Computed values

DFT-PBEsol predicts that Na3Rb (Fm-3m, No. 225) (remark: doubtful: the cell and its end members may not have kept one structure) has a mixing energy relative to Rb and Na in the Im-3m structure of 42.11 meV/atom.
rSCAN gives RbNa (Pm-3m) (remark: doubtful: it includes the strain energy of another functional's geometry) a mixing energy relative to Rb and Na in the Im-3m structure of 31.73 meV/atom.